Task: estimate the PBEsol result for Fe1 Hf5 Sn2 Zr1 [No. 38].
Answer: E_f -0.39 eV per atom